Simulation summary

Compound	Symmetry	Theory	Remark	Conduction-band effective mass [mₑ]
Hf2N2Te	Immm	TASK	doubtful	0.40
SrAcInO4	I4mm	r2SCAN	-	0.33
SOBr2	P21/m	r2SCAN+D3(BJ)-ATM	-	2.08
PtTeCl2	P-1	rVV10	-	0.47
Ba4N2BrI	R-3m	r2SCAN	-	0.57
Be2HgSSe2	P3m1	r2SCAN+D3(BJ)+SOC	-	0.18
LiKGeCl6	F-43m	PBEsol	-	0.42
BiCa2ScO6	R3	r2SCAN+D3(BJ)-ATM	-	0.90
AlY2ScN4	I-4	r2SCAN	doubtful	1.96
Ag2SrGeS4	I222	r2SCAN	-	0.26
InGa3SbAs3	Pm	r2SCAN	doubtful: the gap is so narrow that the bands may be inverted	0.02
AgCu3Ge2S4Te2	P1	r2SCAN	-	0.12